First-principles data

Formula & System & Functional & Remark & Activation barrier (from the adsorbed state) [eV] \\
\hline
clean TiN (100) facet & reaction Ru(EtCp)(NC4H4) → C11H12NRu* + H* (by C-H scission, on the surface's metal atoms; Ru(EtCp)(NC4H4) = (ethylcyclopentadienyl)(pyrrolyl)ruthenium) at a full inhibitor layer of acetic acid (bound by AcOH → C2H3O2* + ½ H2; 5.6 per nm²), less one molecule per cell,, surface cell area 1.78 nm² & rev-vdW-DF2//r²SCAN+rVV10 & not checked against measurements; from a constrained structure, not a true saddle; its electronic state is in doubt & 1.65 \\